First-principles data

Within LAK on r²SCAN geometries, an O atom (bonded to 4 Zn; 3.57 Å from the defect) at interstitial H (charge -1; as a hydroxyl; nearest metals Zn at 2.7 Å, In at 2.7 Å, Zn at 2.8 Å, Zn at 3.1 Å and Zn at 3.1 Å) in amorphous In-Zn mixed oxide with a molar In-to-Zn ratio of 1:2 (remark: such values missed their lab check; a learned potential made the glass; it may ionize in a larger cell; metals trap two of the electrons, and in HSE06 such forms are almost never as stable as charge +1; includes a lasting rearrangement of the glass; the sign means little, as η is near 1) is found to have a ¹⁷O quadrupole coupling constant (C_Q) of -2.53 MHz. a freestanding (101)-oriented ZrO₂ thin film 8 cation layers thick, cut from the ferroelectric orthorhombic Pca2_1 phase (top and bottom surfaces each with 1 NH replacing oxygen per 37 Å² cell, polar direction c) was studied in LDA on r²SCAN+rVV10 geometries (remark: not checked against measurements; it may have no barrier to the lower form; sensitive to the arrangement of H; only metastable), where its vacuum level of the positively polarized surface relative to the negatively polarized surface equals -1.52 eV.